First-principles data

Compound  Space group  Case  Theory  Result
Ti3HfO  No. 221  -  SevenNet-0 (machine-learned potential)  cell volume per atom 15.3 Å³ per atom
Ag5Ge  No. 155  -  r²SCAN  average DOS within approximately ±0.2 eV of the Fermi level 0.281 states/eV per atom; Voigt–Reuss–Hill shear modulus 18.38 GPa; polycrystalline Young's modulus (Hill) 51.94 GPa; elastic constant C11 123.3 GPa; elastic constant C12 98.81 GPa; elastic constant C13 75.75 GPa
La6YSe8  No. 225  -  PBEsol+U+SOC  average DOS within approximately ±0.4 eV of the Fermi level 0.496 states/eV per atom
Hg4Se3S  No. 6  -  rev-vdW-DF2  strong-absorption onset (α = 10 μm⁻¹) 1.938 eV; index of refraction at 589 nm 4.287; extinction coefficient k at 589 nm 0.821; index of refraction at 193 nm 0.974; extinction coefficient k at 193 nm 1.719
Au2CuAlTe4  No. 39  -  LAK  average DOS within approximately ±0.4 eV of the Fermi level 0.515 states/eV per atom
ZnInGaSe3Te  No. 1  P1-ordered, unlike-pair fraction 50%  HSE06  ΔHf -0.67 eV atom⁻¹
BaPbHf2O6  No. 25  under +4.5% shear between [001] and [010]  vdW-DF-cx  calculated lowest direct bandgap 3.670 eV
LaCe2Fe3Ge9  No. 42  under biaxial strain of +1% in the (001) plane  r²SCAN  average DOS within approximately ±0.4 eV of the Fermi level 1.186 states/eV per atom; strain energy Es 2.323 meV atom⁻¹; average in-plane stress (σxx + σyy)/2 (tensile > 0) 1.931 GPa